GGA-PBEsol run on Ba₂NF (P3̄m1, trigonal), (0001) plane strained biaxially by +1.5% finished: hole conductivity effective mass (directional harmonic mean) = 2.097 m₀, ΔE vs. the undeformed cell = 2.746 meV per atom, mean in-plane stress σ_∥ (positive = tensile) = 1.828 GPa
r²SCAN run on CuPt-ordered In₂AsSb (R3m, rhombohedral) finished: volumetric mass density = 5.557 g/cm^3, mean nearest-neighbour distance = 2.697 angstrom, unit-cell edge length a = 4.481 angstrom, cell length c = 21.98 angstrom, shortest interatomic distance involving In = 2.646 angstrom
MACE-MPA-0 (machine-learned potential) run on CoCuSi₂ (Pmn2₁, orthorhombic), (100) plane strained biaxially by -2.25% finished: ΔE vs. the undeformed cell = 4.466 meV per atom, mean in-plane stress σ_∥ (positive = tensile) = -2.719 GPa
LDA run on Ge₇Sn (P3m1, trigonal), (0001) plane strained biaxially by +3% finished: volume per atom = 25 Å³/atom
SCAN run on A15 Cr₃Si, (110) plane strained biaxially by +1% finished: electronic density of states near the Fermi level (within about 0.2 eV) = 0.658 states/eV per atom
MACE-MPA-0 (machine-learned potential) run on rock-salt InN (Fm3̄m, cubic), at the lattice parameters of ZrN finished: speed of sound (longitudinal, polycrystalline) = 6.738 km/s, aggregate shear-wave velocity V_S = 3.672 km/s, Θ_D (elastic) = 529.0 K; vs lab value: unstrained InN (wurtzite, P63mc): Debye temperature = 660 K (calorimetric, calorimetry)
PBE+D3(BJ) run on In3GaSe3S (P3m1), +3% biaxial strain in the (0001) plane, other dimensions held (remark: without LO-TO splitting) finished: maximum zone-center phonon frequency (no LO-TO splitting) = 255 cm^-1
GGA-PBE run on Ga₄Al₄N₅P₃ (Pm, monoclinic) finished: unit-cell edge length a = 4.784 angstrom, lattice parameter b = 3.439 angstrom, cell length c = 13.97 angstrom, volumetric mass density = 3.971 g/cm^3, mean nearest-neighbour distance = 2.008 angstrom, lattice angle β of the conventional cell = 90.32 deg